| Compound | Case | Functional | Shortest bond length O-Zr [Å] | Longest bond length O-Zr [Å] | Hydrogen-bond length from H to its acceptor (accepted from O) [Å] |
|---|---|---|---|---|---|
| hydroxylated m-ZrO2(001) at a bridging OH coverage of 7.5 nm⁻² | surface O atom (bonded to 2 Zr; accepting an H bond from O; 0.3 Å below the surface's top heavy atom; one of 4 alike) | r2SCAN+rVV10 | 1.96 | 2.02 | 2.07 |